{"formula": "AlIn2NSb2", "sg": "P3m1, #156", "case": "(11-20) surface plane, 6.2 Å thick film", "xc": "DFT (PBEsol)", "electron affinity [eV]": 4.6}
{"formula": "GaAl2As2Sb", "sg": "P3m1", "case": "(11-20) surface, 8.3 Å film", "xc": "HSE06 hybrid DFT", "electron affinity [eV]": 4.0}
{"formula": "CdI2-type Se2Sn", "case": "atomically thin sheet, 2-layer-thick film", "measured": "Se2Sn (P-3m1): electron affinity 5.18 eV (n-type)", "xc": "HSEsol", "electron affinity [eV]": 5.3}
{"formula": "BaO3Se", "sg": "P21/m, #11", "case": "(100) surface plane, 8.9 Å thick film", "xc": "PBE0@PBE", "electron affinity [eV]": 0.5}